Simulation summary

Calculations on Hf2TiN3 (space group P-3m1) (-4.5% biaxial strain in the (0001) plane) with DFT-PBE yield a D(E) averaged from about 0.2 eV below to about 0.2 eV above E_F of 0.320 states/eV per atom. With BLYP, we obtain for Co₃Cu (space group P6̄m2, No. 187) a D(E) averaged from about 0.2 eV below to about 0.2 eV above E_F of 0.961 states/eV per atom, a mean Fermi velocity ⟨v_F⟩ of 2.886 10⁵ m/s, a spin polarisation near the Fermi level of -67.67 % and a highest spin magnetic moment among all atomic sites of 1.650 μ_B. Calculations on CoNi₂Ru (space group P3m1, No. 156) with DFT-r2SCAN yield a D(E) averaged from about 0.2 eV below to about 0.2 eV above E_F of 1.131 states/eV per atom, a mean Fermi velocity ⟨v_F⟩ of 2.850 10⁵ m/s, a spin polarisation near the Fermi level of -26.27 % and a highest spin magnetic moment among all atomic sites of 1.803 μ_B. With r2SCAN+D4, we obtain for Bi₂NClI₂ (space group P4̄m2, No. 115) a D(E) averaged from about 0.2 eV below to about 0.2 eV above E_F of 0.185 states/eV per atom. With DFT-PBEsol, we obtain for SrPbGe₂O₆ (space group P4/mmm, No. 123) (uniaxial strain ∥ [001]: +2.25%) a D(E) averaged from about 0.2 eV below to about 0.2 eV above E_F of 0.014 states/eV per atom, an E_strained − E_unstrained of 3.687 meV/atom and a uniaxial tensile stress (negative in compression) of 4.735 GPa. With DFT-PBEsol, we obtain for FeCoNi2 (space group R-3m) (-1.5% biaxial strain in the (0001) plane, other dimensions held) a D(E) averaged from about 0.2 eV below to about 0.2 eV above E_F of 1.004 states/eV per atom, a mean Fermi velocity ⟨v_F⟩ of 3.206 10⁵ m/s, a spin polarisation near the Fermi level of -60.98 %, a highest spin magnetic moment among all atomic sites of 2.329 μ_B, an E_strained − E_unstrained of 9.228 meV/atom and an average of the two in-plane principal stresses (tension taken as positive) of -8.691 GPa. With BLYP, we obtain for Ge₂Ga₂Te₅ (space group P3̄m1, No. 164) (remark: doubtful: the k-mesh, or the interpolation on it, may be too coarse) a D(E) averaged from about 0.2 eV below to about 0.2 eV above E_F of 0.362 states/eV per atom. With DFT-PBEsol, we obtain for hcp palladium (space group P6₃/mmc, No. 194) (strained +2.25% in shear between [11̄00] and [0001]) a D(E) averaged from about 0.2 eV below to about 0.2 eV above E_F of 2.308 states/eV per atom, a mean Fermi velocity ⟨v_F⟩ of 2.320 10⁵ m/s, an E_strained − E_unstrained of 0.763 meV/atom and a σ_shear of 0.734 GPa. With revPBE, we obtain for C15 CaAl₂ a D(E) averaged from about 0.2 eV below to about 0.2 eV above E_F of 0.455 states/eV per atom. With DFT-PBEsol, we obtain for NiAl₅ (space group C2/m, No. 12) (uniaxial ε_[100] = -4.5%, ε_⊥ = 0) a D(E) averaged from about 0.2 eV below to about 0.2 eV above E_F of 0.350 states/eV per atom. With DFT-PBE, we obtain for AlBP₂ (space group P3̄m1, No. 164) (remark: doubtful: the cell's symmetry or starting geometry may have kept it from a lower structure) a D(E) averaged from about 0.2 eV below to about 0.2 eV above E_F of 0.316 states/eV per atom. Calculations on a 2D form of TaMoS₄ with DFT-PBEsol yield a D(E) averaged from about 0.2 eV below to about 0.2 eV above E_F of 0.449 states/eV per atom.